First-principles data

When ordered CuGaTe1.5Se0.5 (No. 5) is calculated with DD-RSH-CAM with spin-orbit coupling, the calculated band gap is 1.49 eV.
When CaSb3 (P-1) is calculated with r2SCAN+rVV10, the density is 5.65 g/cm³, the energy above competing phases is 15 meV/atom, the cohesive energy is 3.18 eV/atom and the states at Fermi level is 0.05 per eV per atom.